Simulation summary

compound & symmetry & system & method & remark & result \\
\hline
cyclo[CH(SiI$_3$)CHCHCHCH]* on Co/Si-terminated CoSi$_2$(110) & - & - & rev-vdW-DF2 & - & ΔE$_{ZPE}$ upon adsorption 0.03 eV; adsorbate net charge from Bader charge analysis -1.14 e; work function change upon adsorption at one adsorbate per 1.21 nm² -0.68 eV; maximum harmonic vibrational wavenumber of the adsorbate 3094 cm^-1 \\
HfZrO$_4$ & P2$_1$, monoclinic & Bi at the Hf position, an ordered alloy, in the growth that favours it most, with chemical potentials relative to the elements of -1.56 eV for Bi and -9.21 eV for Hf & r2SCAN with HSE06 band edges & not checked against measurements & formation energy (charge +1, Fermi level at VBM) -0.56 eV; formation energy (charge 0, Fermi level at VBM) 1.41 eV; formation energy (charge -1, Fermi level at VBM) 3.33 eV; E$_{form}$ (E$_F$ at midgap) 0.47 eV \\
titanium–oxygen bond rupture by the combined action of HF and H$_3$O⁺ in water for the Ti(OSiH$_3$)$_2$(OH)–OSiH$_3$ cluster representing titanium silicate & - & 3 further explicit waters, etchant at 1 mol/L, its parts already together, a path on which the metal first binds the new group & LC-ωPBE-D3(BJ)/SMD//B3LYP-D4 & this method missed its lab check; includes the metal's uptake of water; the metal may hold too few waters; forms with a further bridge, which can be much lower, were left out & complexation free energy at 25 °C (reactant complex minus separated reactants) -4.7 kJ mol⁻¹; free energy of TS1 (Ti–F formation with H transfer) relative to the isolated reactants at 25 °C 16.7 kJ mol⁻¹; relative Gibbs energy of intermediate 1 (bond intact, new group other than H2O on the metal center, 25 °C, separated reactants = 0) -17.9 kJ mol⁻¹; relative Gibbs energy ΔG of INT2 (bond uncleaved, incoming non-water group bound to the metal, 25 °C, separated reactants as zero) -29.1 kJ mol⁻¹; Gibbs free energy of TS3 (Ti-O bond cleavage) relative to the separated reactants at 25 °C 7.1 kJ mol⁻¹; relative free energy of the product complex (PC) at 25 °C, with the sum of the isolated reactants set to zero -28.6 kJ mol⁻¹ \\
one Ar atom on free-standing graphene with a four-atom hole (one C and its three neighbours) & - & at the transition state for passing through & r2SCAN+rVV10 & - & d$_⊥$ from the sheet midplane 0.00 Å; lateral distance from the defect center 0.00 Å; Bader charge on Ar -0.02 e; distance from the guest Ar to the nearest C atom in the sheet 2.42 Å; in-plane dilation Δr of the opening, as the mean displacement of the closest atoms away from the guest 0.18 Å; displacement of the most displaced sheet atom 0.23 Å \\